diamond-cubic germanium, substitutional Cu, at the measured lattice, charge -1, spin 1, about C3v symmetry, nucleus: Ge with 4 Ge at 2.45 to 2.46 Å, 8.0 Å from the atom with the most spin, mean of 6 alike | HSE06 (remark: the ground state is unsure; probably depends on the cell's size; sensitive to the k-mesh; the isotropic part lacks core polarization) | principal ⁷³Ge hyperfine value (smallest in size): -0.01 MHz | principal ⁷³Ge hyperfine value (middle in size): 0.06 MHz | principal ⁷³Ge hyperfine value (largest in size): -1.63 MHz
iridium (Fm-3m), (111) cleavage through a layer of substitutional Si on Ir sites, silicon sheet concentration 3.91/nm², equivalent to 1 in every 4 primitive planar cells, neutral supercell, split at an interlayer distance of 2.22 Å | r2SCAN | traction (at a rigid opening of 0.25 Å): 34.5 GPa | traction (at a rigid opening of 0.45 Å): 39.3 GPa | traction (at a rigid opening of 0.65 Å): 35.7 GPa | traction (at a rigid opening of 0.9 Å): 27.9 GPa | traction (at a rigid opening of 1.4 Å): 14.3 GPa | traction (at a rigid opening of 2.2 Å): 4.11 GPa
Zn2SnO4 (P4122) doped with 3.1×10^21 cm^-3 Ge on Zn sites (12.5% substitution), periodic supercell, dopant charge state q = 0, site next to 4 O, undoped r2SCAN cell parameters, site point group 2, SOC not included | r2SCAN (remark: not checked against measurements; another form is close in energy, and other methods may prefer it) | computed mean energy of the Ge s level in the gap (above the valence band edge): 1.95 eV | computed bottom of the Ge s level in the gap (above the valence band edge): 1.04 eV | computed top of the Ge s level in the gap (above the valence band edge): 2.42 eV | filling of the Ge s level in the gap: 100 % | share on Ge of the Ge s level in the gap: 31 %
H–Si(100)(2×1) with one Si–H bond per dimer atom, band of the skeletal bend at C bonded to two C and Si (mixed with the skeletal bend at CH bonded to two C; one mode per cell) at the reacting site after the step Si-H* + SiPh(OMe)3 → Si-SiPh(OMe)2* + MeOH, computational cell 1.2 nm² in area | PBEsol (remark: not checked against measurements; the product may have lower forms; rough, from few k-points) | infrared intensity (per cell, summed over both in-plane directions): 6.4 km/mol
surface reaction SiH4_ads → SiH3_ads + H_ads on Mo(321) with 7.2 × 10¹⁴ cm⁻² of preadsorbed Cl, slab area 1.11 × 10⁻¹⁴ cm² per cell | optB88-vdW//rev-vdW-DF2 (remark: the same calculation in rev-vdW-DF2 missed its lab check on clean surfaces' barriers) | reverse activation barrier from the separately adsorbed products: 1.42 eV | energy of the transition state relative to the gas-phase reactant: -0.66 eV
w-GaN(0001) capacitor with VO2-terminated SrVO3(001) electrodes under short-circuit boundary conditions, 8-cation-plane slab, perovskite SrVO3 (cubic phase) strained in plane to fit the ferroelectric, abrupt interfaces, no domain walls | LDA on r²SCAN+rVV10 geometries (remark: the same calculation in HSE06 missed its lab check; an electrode reconstructed; sensitive to spin; a band edge is near the Fermi level in r2SCAN+rVV10, so carriers may spill into the film; in GaN, electron barriers came out too high and hole barriers too low) | electron barrier (interface that the polarization points away from): 1.28 eV | electron barrier (interface that the polarization points toward): -0.19 eV | hole barrier (interface that the polarization points away from): 0.70 eV | hole barrier (interface that the polarization points toward): 2.17 eV
Pca2_1 Hf0.5Zr0.5O2(001) ferroelectric capacitor with Rh(001) electrodes under short-circuit boundary conditions, 8 cation layers thick, ordered alloy, fcc Rh strained to match the film, abrupt interfaces, single domain, polarization relative to cubic fluorite | PBEsol with a finer k-mesh on r²SCAN+rVV10 geometries (remark: the same calculation in HSE06 missed its lab check; the electrode is strained by up to 6.2%; an electrode reconstructed) | hole barrier (interface that the polarization points toward): 1.54 eV
tantalum heminitride (P-31m), In diffusing by the vacancy mechanism, on the Ta sublattice, in a pair with one Ta vacancy | PBEsol on r²SCAN geometries (remark: not checked against measurements) | solute-vacancy binding energy (positive if they attract): 0.45 eV
Al(dmap)(CH3)* → Al(CH3)* + dmap* on the Al-terminated NiAl(100) surface, dmap: 1-dimethylamino-2-propoxide | optB88-vdW//rev-vdW-DF2 (remark: this method puts whole depositions too far uphill) | reaction energy (each species adsorbed separately): -0.49 eV
amorphous Ga-Zn-O with Ga:Zn = 5:1, O atom (bonded to 3 Ga and 1 Zn at 1.94 to 2.04 Å), defect-free, melt-quenched sample 8 | LAK on r²SCAN geometries (remark: such values missed their lab check; a learned potential made the glass) | quadrupole coupling C_Q of ¹⁷O: 1.56 MHz
α-cristobalite SiO2(101) slab bearing 4.9 single silanols (≡Si-OH) per square nanometer of surface, band of the O-H stretch of weakly hydrogen-bonded OH bonded to Si (the higher in wavenumber of 2 such; 2 modes per cell) at the reacting site before the step O-SiMe3* + SiCl4 → O-SiCl3* + SiMe3Cl (earlier: SiMe3(NMe2) binds at O-H and loses NMe2 as HNMe2), computational cell 1.6 nm² in area | PBEsol (remark: not checked against measurements; rough, from few k-points) | infrared intensity (per cell, summed over both in-plane directions): 880 km/mol
parallel bilayer of GaSe-type AlSe on GaSe in AbbA AbbA stacking, stacking sequence read from the bottom up, capital letters denote anions, lattice-matched by strain | rev-vdW-DF2 (remark: not checked against measurements) | electrostatic potential step (vacuum above minus below): 19.4 mV
the gas-phase dissociative electron attachment e⁻ + CuCp(PH3) → Cu(PH3)⁻ (as loosely held pieces) + Cp | CCSD(T)//ωB97X-D3(BJ) (remark: not checked against measurements) | thermochemical threshold energy at 0 K: 3.11 eV
the reaction Ni(Me-amd)2(g) + 7/2 CH3OH(g) → Ni(s) + 7/2 CO(g) + 2 N2(g) + 8 CH4(g), Me-amd: N,N'-dimethylacetamidinate | ωB97M-V with measured sublimation enthalpies (remark: this method missed its lab check) | reaction enthalpy at 298 K: -4.27 eV
clean (10-10) surface of AlN, surface Al atom (bonded to 3 N, and to O of the adsorbate; level with the adsorbate-free surface's top heavy atom; Al-N 1.78 to 1.87 Å, Al-adsorbate O 1.97 Å) beside intact adsorbed CoCp(CO)2, surface coverage 1.08 nm⁻² | HSE06 ΔSCF on r²SCAN+rVV10 geometries (remark: its lab check passed, but had no case like this) | core-level Al 2p3/2 binding-energy shift (relative to the substrate's own line): 0.61 eV
interstitial Zn near the interface of amorphous SiO2 on amorphous InGaZnO4 (model 2), 0.7 Å into the amorphous SiO2 from interface 1, bonded to 4 O at charge +2, bonded to 4 O at charge 0, Fermi level at the VBM of amorphous InGaZnO4, against hcp Zn | HSE06 (remark: one site in one model; includes a wider rearrangement of the stack; not converged with the cell's size; a hybrid's energy for a metal is a doubtful reference; not checked against measurements) | formation energy (charge +2): -4.86 eV
gas-phase reaction AlH2(SiH3) → AlH + SiH4 | transition-state theory on CCSD(T)//PBE0-D3(BJ) (remark: not checked against measurements) | log10 of the high-pressure rate constant in s⁻¹ (400 °C): -1.5
zinc-blende Si0.5Ge0.5, interstitial vanadium, an ordered alloy, charge +2, spin 3/2, about Td symmetry, nucleus: Si with 4 Ge at 2.39 to 2.47 Å and 1 V at 2.51 Å, 2.51 Å from the atom with the most spin, mean of 4 alike | r²SCAN on HSE06 geometries | net spin on the atom (in its Voronoi cell): 0.018 electrons
oxygen interstitial (O_i) in amorphous In-Ga oxide with In:Ga = 1:1, site stable as a peroxide at charge 0, O coordinated by Ga (1.94 Å) and In (2.27 Å), its partner O by Ga (1.89 Å) and Ga (2.07 Å), with E_F at the CBM and the chemical potential taken from ½O2 | HISS (remark: a learned potential made the glass; not checked against measurements, and a related check on crystals missed; one site in one model) | formation energy (charge 0): 0.72 eV | formation energy (charge -2): -1.39 eV
zinc-blende GaAs (F-43m), Ga on As's site next to interstitial Li, in its lowest form at each charge | HSE06 | change in formation energy at a hydrostatic volume change of -1.5% (charge -1, Fermi level at the valence band top): 79 meV | change in formation energy at a hydrostatic volume change of +1.5% (charge -1, Fermi level at the valence band top): -79 meV | change in formation energy at -2% biaxial strain in the (001) plane in the most favourable orientation (charge -1, Fermi level at the valence band top): 40 meV | change in formation energy at +2% biaxial strain in the (001) plane in the most favourable orientation (charge -1, Fermi level at the valence band top): -259 meV | change in formation energy at -1% strain under uniaxial stress along [110] in the most favourable orientation (charge -1, Fermi level at the valence band top): -36 meV | change in formation energy at +1% strain under uniaxial stress along [110] in the most favourable orientation (charge -1, Fermi level at the valence band top): -69 meV
amorphous In-Ga-O with In:Ga = 1:5, O atom (bonded to 3 Ga; 2.77 Å from the defect) (the higher in coupling of 2 such) at an O vacancy with one H 2.9 Å away (charge -1; as H on metal; the missing O was bonded to 4 Ga; the metals nearest to the vacant site are Ga at 1.4 Å, Ga at 1.5 Å, Ga at 2.4 Å, Ga at 3.5 Å and Ga at 3.8 Å) | HSE06 on r²SCAN geometries (remark: such values missed their lab check; a learned potential made the glass; metals trap two of the electrons, and in HSE06 such forms are almost never as stable as charge +1) | quadrupole coupling C_Q of ¹⁷O: 6.81 MHz
ruthenium monoaluminide (Pm-3m), kink in the [1-11]-oriented step on the (110) surface, unreconstructed (10 7 -2) vicinal slab, 12.0 Å between kinks, 8.9 Å terraces, kink with a surplus of 0.5 Al atoms relative to the crystal and its terraces | PBEsol (remark: may include a rearrangement that the flat terrace's cell can't make) | lowering of the kink energy by relaxation: -30 meV
bixbyite In2O3 (Ia-3), interstitial Na, charge +1, no free-carrier scattering, 1e20 defects/cm³ | r²SCAN + T-matrix and Boltzmann transport (remark: this method missed its lab check on dopants that give free carriers; the defect's scattering is probably a little low) | mean phonon-defect scattering rate from the force-constant change alone (0.5 THz): 0.014 ns⁻¹ | mean phonon-defect scattering rate from the force-constant change alone (1 THz): 0.25 ns⁻¹ | mean phonon-defect scattering rate from the force-constant change alone (1.5 THz): 1.5 ns⁻¹ | mean phonon-defect scattering rate from the force-constant change alone (2 THz): 6.0 ns⁻¹ | mean phonon-defect scattering rate from the force-constant change alone (3 THz): 46 ns⁻¹ | mean phonon-defect scattering rate from the force-constant change alone (4 THz): 66 ns⁻¹
cubic scandium sesquioxide, substitutional F impurity at the O site adjacent to a substitutional F impurity at the O site, net charge 0 e | r2SCAN (remark: such values missed their lab check) | initial-state O 1s binding-energy shift from the perfect crystal (one atom 4.1 Å from the defect's centre): 0.02 eV | initial-state O 1s binding-energy shift from the perfect crystal (one atom 4.5 Å from the defect's centre): 0.19 eV
MgZnO2 (Pmc21) with In on 12.5% of the Mg sites (2.6×10²¹ cm⁻³), ordered alloy, periodic array of neutral dopants, at the undoped r2SCAN lattice, no spin-orbit coupling | TASK on r²SCAN geometries (remark: not checked against measurements) | shift on doping of the lowest level into which the conduction band edge splits: -0.734 eV | spectral weight of the lowest level into which the conduction band edge splits: 89 % | shift on doping of the second-lowest level into which the conduction band edge splits: 2.455 eV | spectral weight of the second-lowest level into which the conduction band edge splits: 9 %
N vacancy close to the GaN(1-100)/Si3N4 interface, 3-coordinated site (all Si) in amorphous Si3N4, 1.3 Å away from interface 2 | HSE06 (remark: one site in one model; the defect moves or rebonds away from this site; not converged with the cell's size; this method missed its lab check) | transition level above valence band of GaN (+3/+1): 1.91 eV | transition level below conduction band of GaN (+3/+1): 1.30 eV | transition level above valence band of amorphous Si3N4 (+3/+1): 0.91 eV | transition level below conduction band of amorphous Si3N4 (+3/+1): 3.53 eV
β2(2×4) InAs (001) slab with an otherwise bare surface, reaction C2H5* → H* + C2H4(g) (β-hydride elimination; the group's β H atom goes to a surface As atom that is bonded to its site) at a threefold atom at the trench's edge and the dimer atom that it bears (In-C2H5 and bare As), slab model with a 2.96 nm² lateral cell | rev-vdW-DF2//r²SCAN+rVV10 (remark: not checked against measurements) | reaction energy (to the separated products): 0.93 eV | reaction energy (to the adsorbed products, before desorption): 0.78 eV | desorption energy of the gaseous product: 0.15 eV
adsorbed CH3N(CH)CH2 on Pt(111) | RPBE//rev-vdW-DF2 (remark: the same calculation in rev-vdW-DF2 missed its lab check) | formation energy (against CH4(g), NH3(g) and H2(g)): 3.64 eV
amorphous 2:1:2 indium-gallium-zinc oxide, O atom (bonded to 2 In and 2 Zn at 1.99 to 2.19 Å), defect-free, melt-quenched sample 6 | r²SCAN with semicore states (remark: such values missed their lab check; a learned potential made the glass) | quadrupole coupling C_Q of ¹⁷O: 1.63 MHz
monoclinic ZrO2 (P21/c), Mo on Zr's site, charge 0, spin 1, about C1 symmetry, nucleus: Zr with 7 O at 2.06 to 2.26 Å, 3.45 Å from the atom with the most spin | HSE06 (remark: hardly checked against measurements for such a metal; the isotropic part lacks core polarization) | axial ⁹¹Zr hyperfine coupling b (A∥ = a + 2b): -0.39 MHz
SiO2-on-GaN heterostructure with (1-100) substrate orientation, Ga atom (bonded to 1 O at 1.84 Å, 2 N at 2.00 to 2.03 Å and 1 Ga at 2.61 Å; 1.8 Å from the defect's centre; 0.8 Å into the GaN from the interface) at an N vacancy (charge -1; 0.6 Å into the GaN from the interface) in a stack | PBEsol ΔSCF on HSE06 geometries (remark: atoms' shifts narrowly missed their lab check; one small model of the interface) | core-level Ga 2p binding-energy shift (relative to the mean line inside the GaN without the defect): -0.89 eV | initial-state part of the Ga 2p shift (relative to the mean line inside the GaN without the defect): -0.75 eV | final-state (screening) part of the Ga 2p shift (relative to the mean line inside the GaN without the defect): -0.14 eV
Co(0001) (clean surface), O atom (bonded to C, and to Co of the surface; one of 2 alike) of intact adsorbed tricarbonyl(1,3-cyclohexadiene)ruthenium, surface coverage 1.19 nm⁻² | r²SCAN+rVV10 | bond length O-C: 1.22 Å | bond length O-Co (to the surface): 2.19 Å | height above the adsorbate-free surface's top heavy atom: 2.2 Å